formula  case  functional  remark  result
amorphous InGaZnO₄ cooled from the melt at 3 K/ps  In atom (bonded to 6 O; to 7 O without the defect; 2.24 Å from the defect) at an O vacancy (charge +2; the missing O was bonded to 3 In and 1 Zn; nearest metals In at 2.2 Å, In at 2.3 Å, In at 2.6 Å, Zn at 2.7 Å and Ga at 3.1 Å)  LAK on r2SCAN geometries  such values missed their lab check, which had only other elements; a learned potential made the glass  ¹¹⁵In quadrupolar coupling constant C_Q 146 MHz
amorphous In-Ga oxide (In:Ga = 1:1)  In atom (bonded to 6 O; 2.72 Å from the defect) at interstitial H (charge +1; as a hydroxyl; nearest metals Ga at 2.5 Å, Ga at 2.6 Å, In at 2.7 Å, In at 3.0 Å and In at 3.0 Å)  LAK on r2SCAN geometries  such values missed their lab check, which had only other elements; a learned potential made the glass  ¹¹⁵In quadrupolar coupling constant C_Q -103 MHz
amorphous In₂O₃  In atom (bonded to 5 O at 2.10 to 2.20 Å), defect-free, quenched sample 4  r²SCAN  such values missed their lab check, which had only other elements; a learned potential made the glass  ¹¹⁵In quadrupolar coupling constant C_Q -149 MHz; quadrupole asymmetry parameter η 0.69
In-Ga-O in the amorphous phase (In:Ga at. ratio 3:1)  In atom (bonded to 6 O; 3.62 Å from the defect) at an O vacancy holding one H (charge -1; as H on metal; the missing O was bonded to 3 In and 1 Ga; nearest metals Ga at 1.3 Å, In at 1.7 Å, In at 2.6 Å, In at 2.6 Å and In at 3.7 Å)  HSE06 on r2SCAN geometries  such values missed their lab check, which had only other elements; a learned potential made the glass; metals trap two of the electrons, and in HSE06 such forms are almost never as stable as charge +1  ¹¹⁵In quadrupolar coupling constant C_Q -129 MHz